Sn4PtIrCaSr (Amm2, orthorhombic) was studied in r2SCAN, where its mean bond length at the Ca site for 13-fold coordination equals 3.413 Å.